Crystal  Case  Method  Remark  q(E<sub>F</sub> = E<sub>VBM</sub>), 4H-SiC [e]  Lowest-formation-energy charge state at the 4H-SiC conduction band minimum [e]
regular C-C bond with an added N atom near the SiO<sub>2</sub>/polar-face 4H-SiC interface (model 4)  1.1 Å deep in 4H-SiC, interface 1, Si-face (0001) 4H-SiC/SiO<sub>2</sub>  r²SCAN  one site in one model; shallow levels aren't counted; the passivant doesn't stay bonded at the defect; the defect moves or rebonds away from this site; includes a wider rearrangement of the stack  1  -1